According to r2SCAN, a hydrogen interstitial defect in TiAl₃ intermetallic (I4/mmm, tetragonal) (another low site, H next to 3 Al and 2 Ti, 1.72 Å from the nearest ideal Al site) has an energy quantum of the softest of the three localised hydrogen vibrations with the host held fixed of 74 meV, a H LVM energy (middle of 3 modes, fixed host) of 112 meV and a highest vibrational mode energy ħω of H (host atoms fixed) of 172 meV.
According to r2SCAN, a hydrogen interstitial defect in NiSi (nickel silicide) (Pnma, orthorhombic) (another low site, H next to 2 Ni and 2 Si, 1.58 Å from the nearest ideal Ni site) has an energy quantum of the softest of the three localised hydrogen vibrations with the host held fixed of 118 meV, a H LVM energy (middle of 3 modes, fixed host) of 144 meV and a highest vibrational mode energy ħω of H (host atoms fixed) of 165 meV.